With HSEsol, we obtain for a MgZrZn2(110) slab [Fm-3m, No. 225] (film 11.5 angstroms in thickness) a work function of 4.40 eV.
Calculations on Ti5VGa6 [Immm, No. 71] with HSE06 yield a density of states within about 0.4 eV of the Fermi level of 0.421 states/eV per atom.